According to PBEsol (partly with r2SCAN force constants) + T-matrix and Boltzmann transport, Au on Al's site in wurtzite AlN (space group P63mc) (neutral, 2 unpaired electrons, averaged over directions) (remark: the same calculation in r2SCAN missed its lab check; leaves out scattering by the defect's spin or reorientation; rough, as its electronic state depends on the k-points; sensitive to a small gap between the defect's levels) has a defect concentration nd that lowers κL by 10% at 300 K of 1.4e+18 cm^-3 and a defect concentration nd that lowers κL by 50% at 300 K of 2.5e+19 cm^-3.

According to r2SCAN + T-matrix and Boltzmann transport, the point defect Au_C in 3C-carborundum (space group F-43m) (q = +1, without phonon-carrier scattering) (remark: this method missed its lab check on dopants that give free carriers; the defect's scattering is probably a little low; rough, as its electronic state depends on the k-points) has a defect concentration nd that lowers κL by 10% at 300 K of 2e+18 cm^-3 and a defect concentration nd that lowers κL by 50% at 300 K of 3e+19 cm^-3.

At the HSE06 (partly with r2SCAN force constants) + T-matrix and Boltzmann transport level, the point defect K_In in ZB indium monophosphide (charge state -2, off-center K, free-carrier scattering neglected) (remark: the same calculation in r2SCAN missed its lab check on dopants that give free carriers; the defect's scattering is probably a little low) shows a defect concentration nd that lowers κL by 10% at 300 K of 5.8e+17 cm^-3 and a defect concentration nd that lowers κL by 50% at 300 K of 1.3e+19 cm^-3.